Calculations on Pt_6 cluster on monolayer WSe<sub>2</sub> (unreacted with the surface) with DFT (PBEsol) (remark: the same calculation in r2SCAN+rVV10 missed its lab check; the program warned about an electronic state) yield an energy of the heaped or upright form less the flat-lying form of -1.18 eV. With RPBE, we obtain for 6-atom In nucleus on a W(110) substrate (unreacted with the surface) (remark: the same calculation in r2SCAN+rVV10 missed its lab check; a larger cell may hold a lower, longer shape) an energy of the heaped or upright form less the flat-lying form of 0.76 eV. Calculations on Ag_4 on clean β-Si<sub>3</sub>N<sub>4</sub>(0001) (unreacted with the surface) with r²SCAN+rVV10 (remark: this method missed its lab check; the surface is metastable, as it has a lower form) yield an energy of the heaped or upright form less the flat-lying form of 0.09 eV. Calculations on Al_6/θ-TaN(0001):NH (1 ML, on the next N sites) (unreacted with the surface) with DFT (PBEsol) (remark: the same calculation in r2SCAN+rVV10 missed its lab check; a lower flat form between the capping groups may have been missed; the flat form may be barely stable, or a saddle; an idealized termination) yield an energy of the heaped or upright form less the flat-lying form of -6.50 eV. Calculations on Au_5 adsorbed on the (2×2) O(hcp)/Ru(0001) surface at 0.25 ML O coverage (unreacted with the surface) with RPBE (remark: the same calculation in r2SCAN+rVV10 missed its lab check; a larger cell may hold a lower, longer shape) yield an energy of the heaped or upright form less the flat-lying form of -0.14 eV. Calculations on a 6-atom Ir cluster on bare rutile TiO2(110) (unreacted with the surface) with rev-vdW-DF2 (remark: the same calculation in r2SCAN+rVV10 missed its lab check; depends on the slab's thickness) yield an energy of the heaped or upright form less the flat-lying form of -0.55 eV. With r²SCAN+rVV10, we obtain for In_6 on clean TiN(100) (unreacted with the surface) (remark: this method missed its lab check; a larger cell may hold a lower, longer shape) an energy of the heaped or upright form less the flat-lying form of 0.27 eV. With DFT (PBEsol), we obtain for Re_5 cluster on graphene (unreacted with the surface) (remark: the same calculation in r2SCAN+rVV10 missed its lab check) an energy of the heaped or upright form less the flat-lying form of -2.16 eV. With RPBE, we obtain for a 5-atom Rh cluster on bare NiAl(110) (unreacted with the surface) (remark: the same calculation in r2SCAN+rVV10 missed its lab check) an energy of the heaped or upright form less the flat-lying form of 1.14 eV. Calculations on Al_5 on clean ZrN(100) (unreacted with the surface) with r²SCAN+rVV10 (remark: this method missed its lab check) yield an energy of the heaped or upright form less the flat-lying form of 0.59 eV. With r²SCAN+rVV10, we obtain for a 3-atom Au cluster on bare MgO(100) (unreacted with the surface) (remark: this method missed its lab check; the program warned about an electronic state; the flat form isn't level) an energy of the heaped or upright form less the flat-lying form of -0.27 eV. Calculations on 6-atom Pt nucleus on a substrate-free MoS<sub>2</sub> monolayer with one S vacancy for every 16 top S sites (unreacted with the surface) with r²SCAN+rVV10 (remark: this method missed its lab check; the flat form isn't level) yield an energy of the heaped or upright form less the flat-lying form of -2.07 eV. With HSE06+D3(BJ)//r²SCAN+rVV10, we obtain for a 4-atom Ir cluster on α-cristobalite SiO2(101) with 4.9 Si-CH3 per nm² (unreacted with the surface) (remark: the same calculation in r2SCAN+rVV10 missed its lab check; rests on an intact structure that is metastable against reacting with the surface) an energy of the heaped or upright form less the flat-lying form of -1.40 eV. With r²SCAN+rVV10, we obtain for Rh_3 on clean RuAl(110) (unreacted with the surface) (remark: this method missed its lab check; the slab's magnetism may be an artefact; the heaped form may be barely stable, or a saddle) an energy of the heaped or upright form less the flat-lying form of 2.37 eV. Calculations on 5-atom Ni nucleus on a Co(0001) substrate (unreacted with the surface) with RPBE (remark: the same calculation in r2SCAN+rVV10 missed its lab check) yield an energy of the heaped or upright form less the flat-lying form of 0.85 eV. With rev-vdW-DF2, we obtain for a 6-atom Al cluster on CH<sub>3</sub>-terminated Si(111), with one CH<sub>3</sub> per top-layer Si atom (unreacted with the surface) (remark: the same calculation in r2SCAN+rVV10 missed its lab check) an energy of the heaped or upright form less the flat-lying form of -0.71 eV.